Compound	Symmetry	Case	Functional	Remark	Energy of substitution [eV]
Bi₂Sb₄Te₉	P1	Br_Te center (site 3 of 9), site fraction 1/18	PBE+D3(BJ)	-	-0.40
diamond-cubic Ge	Fd-3m	Ga substituting for Ge, 1 in 32	GGA-PBEsol	-	0.14
ordered Sb₂Se₁.₅Te₁.₅	P1̄	Pb_Sb center (site 2 of 2), site fraction 1/12	DFT-LDA	doubtful: it includes the strain energy of another functional's geometry	-0.31
Al₆Cu₂Ru	P3̄m1	Ni_Cu center, site fraction 1/8	GGA-PBEsol	-	-0.77